Pt6PdSn (No. 123), neutral point defect Sn_Pd, 32-atom cell, from the pure elements by r²SCAN+D3(BJ)+SOC (remark: doubtful) → defect formation enthalpy ΔHf -1.06 eV